According to PBE0-D3(BJ), gaseous Co(mmp)2 (mmp: 1-methoxy-2-methyl-2-propoxo) (remark: a ground state's spin is unsure) has a permanent electric dipole moment of 0.00 D, an orbital energy of the HOMO of -5.91 eV, a calculated E_LUMO − E_HOMO of 5.12 eV, a ZPVE of 835.1 kJ/mol, an entropy at 298 K and standard pressure of 593 J/(mol K) and a harmonic wavenumber of the strongest infrared band of 1000 cm⁻¹.
At the PBE0-D3(BJ) level, gaseous TaCl3(OH)2 shows a permanent electric dipole moment of 2.09 D, an orbital energy of the HOMO of -8.94 eV, a calculated E_LUMO − E_HOMO of 5.83 eV, a ZPVE of 80.0 kJ/mol, an entropy at 298 K and standard pressure of 410 J/(mol K) and a harmonic wavenumber of the strongest infrared band of 549 cm⁻¹.
According to scalar-relativistic r2SCAN, a single gas-phase pair of neutral Mg and La atoms (lowest electronic state found, positive if the La end is positive) has a μ at 0.6 Å separation of 3.04 D, a μ at 0.7 Å separation of 1.80 D, a μ at 0.8 Å separation of 3.45 D, a μ at 0.9 Å separation of 4.40 D, a μ at 1 Å separation of 4.77 D and a μ at 1.1 Å separation of 4.61 D.
At the scalar-relativistic r2SCAN level, an isolated pair of neutral Sr and Bi atoms (lowest electronic state found, positive if the Bi end is positive) shows a μ at 2.4 Å separation of -7.92 D, a μ at 2.6 Å separation of -6.42 D and a μ at 2.8 Å separation of -7.04 D.